DFT results

ZnGa₂S₂TeSe (P1), +1.6% uniaxial strain along [001] | RS-DDH | theoretical Eg: 2.42 eV
HfMo2VN4 (Cm) | DFT (PBEsol) (remark: doubtful: the cells may differ in a second way, such as a distortion that only some of them made, so their differences needn't come from the stated change) | density of states within about 0.4 eV of the Fermi energy: 0.416 states/eV per atom
PSeO (I4/mmm) | HSE06 hybrid DFT (remark: doubtful: it includes the strain energy of another functional's geometry) | E_f: 0.04 eV/atom
CoNi₇ (I4/mmm) | EAM (force field) (remark: without LO-TO splitting) | maximum zone-center phonon frequency (no LO-TO splitting): 319 cm⁻¹
La4CoBi2 (Cmmm) | BEEF-vdW | E_f: -0.60 eV/atom
Ti4PdCu (P4/mmm), on the lattice of Zr4PdCu | DFT (PBEsol) | bulk elastic modulus: 44 GPa
Pt₄NiCu₅ (P4/mmm), -1% biaxial strain in the (001) plane | LAK | net spin moment: 0.11 Bohr magnetons per atom
MAX-phase Ta₂GaC, +1.5% uniaxial strain along [1-100] | r2SCAN meta-GGA | lattice constant c: 13.48 angstrom | D_calc: 12.88 g/cm3 | mean nearest-neighbor separation: 2.335 angstrom | shortest center-to-vertex distance in the C coordination polyhedron: 2.178 angstrom | maximum first-shell bond length around carbon: 2.191 angstrom | mean strain normal to the load axis: -0.407 % [lab value: unstrained Ta2GaC (P63/mmc): c = 13.57 Å (X-ray diffraction), density = 13.05 g/cm³ (theoretical density from lattice parameters)]